DFT results

Crystal; System; Functional; Remark; Electron SBH at the interface on the tail side of the polarization vector [eV]; φ_Bn at the interface where P points from the film into the electrode [eV]; p-type SBH (polarization away from the interface) [eV]; Schottky barrier for holes Φ_Bp (P toward the contact) [eV]
a shorted capacitor of polar (Pca21) Hf0.5Zr0.5O2 (001) between Ti-ended TiN(111) electrodes; 8 cation planes thick, ordered alloy, at +2% biaxial strain, rock-salt TiN strained to fit the film, abrupt single-domain model, polarization counted from cubic fluorite; r2SCAN+rVV10; "the same calculation in HSE06 missed its lab check; a band edge is near the Fermi level in r2SCAN+rVV10, so carriers may spill into the film"; 0.75; 0.25; 3.84; 4.34
metal-ferroelectric-metal stack of (001)-oriented P4mm PbTiO₃ and Pt(001) electrodes at zero bias; 9 cation planes thick, ending in TiO2, fcc Pt strained to fit the film, abrupt single-domain model; TASK on r2SCAN+rVV10 geometries; "the same calculation in HSE06 missed its lab check; the film is so thin that its interfaces distort its middle; a band edge is near the Fermi level in r2SCAN+rVV10, so carriers may spill into the film"; 0.94; 0.24; 1.56; 2.27
short-circuited Mo(110)/Pca2_1-Hf₀.₅Zr₀.₅O₂(001)/Mo(110) heterostructure; 8 cation planes thick, ordered alloy, bcc Mo strained to fit the film, abrupt single-domain model, polarization counted from cubic fluorite, with 1 O removed for each outermost cation at its top interface, polarized away from the top interface; TASK on r2SCAN+rVV10 geometries; the same calculation in HSE06 missed its lab check; 1.66; 1.86; 3.68; 3.48
a shorted capacitor of wurtzite Al0.67Sc0.33N (0001) between Al(111) electrodes; 8 cation planes thick, ordered alloy with zigzag chains of the rarer cation, fcc Al strained to fit the film, abrupt single-domain model, with 1/3 N added for each outermost cation at its top interface, polarized toward the top interface; RPBE on r2SCAN+rVV10 geometries; "the same calculation in HSE06 missed its lab check; an electrode reconstructed"; 0.75; 0.75; 2.22; 2.22
tetragonal PbTiO₃(001) film (space group P4mm) between two short-circuited RuO₂-terminated SrRuO₃(001) electrodes; 9 cation planes thick, ending in PbO, cubic perovskite SrRuO3 strained to fit the film, abrupt single-domain model; RPBE on r2SCAN+rVV10 geometries; "the same calculation in HSE06 missed its lab check; the film is so thin that its interfaces distort its middle; a band edge may be pinned at the Fermi level"; 0.74; 0.17; 0.88; 1.45
a shorted capacitor of polar (Pca21) Hf0.5Zr0.5O2 (111) between Ru(0001) electrodes; 6 cation planes thick, ordered alloy, hcp Ru strained to fit the film, abrupt single-domain model, polarization counted from cubic fluorite, with La in place of all the outermost cations and 1/2 O removed for each outermost cation at its top interface, polarized away from the top interface; TASK on r2SCAN+rVV10 geometries; the same calculation in HSE06 missed its lab check; 2.84; 2.34; 2.45; 2.95
tetragonal BaTiO₃(001) film (space group P4mm) between two short-circuited SrO-terminated SrRuO₃(001) electrodes; 17 cation planes thick, ending in TiO2, cubic perovskite SrRuO3 strained to fit the film, abrupt single-domain model, with Zr in place of all the outermost cations at its top interface, polarized away from the top interface; HSE06 band edges on the r2SCAN+rVV10 line-up; "this method missed its lab check; a band edge is near the Fermi level in r2SCAN+rVV10, so carriers may spill into the film"; 1.28; 0.67; 2.04; 2.65